DFT results

compound  case  theory  remark  ¹¹⁵In quadrupolar coupling constant C_Q [MHz]
amorphous InGaZnO4 with a low mass density of 4.75 g cm⁻³  In atom (bonded to 5 O at 2.05 to 2.21 Å), defect-free, melt-quenched sample 1  LAK on r2SCAN geometries  such values missed their lab check, which had only other elements; a learned potential made the glass  302